Simulation summary

one Sr atom on suspended single-layer 1H-WS2 with one O substituting for S on the upper side, relaxed adsorption geometry, approach from above, periodic sheet of 81 atoms by r2SCAN+rVV10 (remark: the spin state depends on the k-mesh) → E_HOMO − E_vac (atom side) -3.52 eV, bottom empty electronic level, measured from the vacuum level on the side where the atom sits -3.46 eV
one Cd atom on suspended single-layer 1H-WS2 with one O substituting for S on the upper side, relaxed adsorption geometry, approach from above, periodic sheet of 81 atoms by HSE06+rVV10 on r2SCAN+rVV10 geometries → E_HOMO − E_vac (atom side) -5.62 eV, bottom empty electronic level, measured from the vacuum level on the side where the atom sits -3.92 eV
Ca adatom on free-standing h-BN monolayer with one 90°-rotated bond (Stone-Wales defect), relaxed adsorption geometry, approach from above, periodic sheet of 72 atoms by HSE06+rVV10 on r2SCAN+rVV10 geometries (remark: the atom heals the defect) → E_HOMO − E_vac (atom side) -3.47 eV, bottom empty electronic level, measured from the vacuum level on the side where the atom sits -2.25 eV
Zr adatom on free-standing h-BN monolayer with one 90°-rotated bond (Stone-Wales defect), relaxed adsorption geometry, approach from above, periodic sheet of 72 atoms by HSE06+rVV10 on r2SCAN+rVV10 geometries (remark: the atom heals the defect) → E_HOMO − E_vac (atom side) -3.75 eV, bottom empty electronic level, measured from the vacuum level on the side where the atom sits -2.31 eV